intermetallic AuCu3 (Pmmm), Pd_Au center, 1 in 8 | r2SCAN | lattice constant a: 2.707 Å | lattice constant b: 3.553 Å | lattice constant c: 5.396 Å | mean distance from the doped site to its 12 nearest neighbours: 2.661 Å | change in volume per atom: -0.705 %
NbRu2Al (Fm-3m), Mo substituting for Ru, 1 in 16 | r2SCAN | lattice constant a: 6.167 Å | mean distance from the doped site to its 8 nearest neighbours: 2.679 Å | change in volume per atom: 0.585 %
intermetallic Fe3Ga, (10-10)-oriented film, about 13 Å thick | PBEsol | lattice constant a: 4.110 Å | lattice constant b: 5.094 Å | mean distance to the nearest neighbour: 2.443 Å | height between the outermost atoms: 11.79 Å
Zn2VO4 (Imma), Ga substituting for Zn (6-fold site), 1 in 8 | r2SCAN | lattice constant a: 5.926 Å | lattice constant b: 5.932 Å | lattice constant c: 8.384 Å | mean distance from the doped site to its 6 nearest neighbours: 1.984 Å | change in volume per atom: -0.304 %
lead cadmium tin sulfide (PbCdSnS3) (P3m1) | HSE06 | lattice constant a: 4.072 Å | lattice constant c: 9.928 Å | density: 6.227 g/cm³ | mean distance to the nearest neighbour: 2.839 Å | shortest distance between two atoms: 2.753 Å
Co2NiGa3 (P4/mmm), Fe substituting for Co, 1 in 8 | r2SCAN | lattice constant a: 2.801 Å | lattice constant c: 8.916 Å | mean distance from the doped site to its 14 nearest neighbours: 2.628 Å | change in volume per atom: -0.036 %
KCNSe (Pbcm) | r2SCAN | lattice constant a: 6.895 Å | lattice constant b: 6.822 Å | lattice constant c: 7.689 Å | density: 2.646 g/cm³ | mean distance to the nearest neighbour: 1.778 Å | shortest distance between two atoms: 1.183 Å; vs experimental value: KCNSe (P21/c): density = 2.347 g/cm³
intermetallic Ca2HgSn (Fm-3m), Cd_Hg center, 1 in 8 | r2SCAN | lattice constant a: 7.648 Å | mean distance from the doped site to its 8 nearest neighbours: 3.334 Å | change in volume per atom: 0.015 %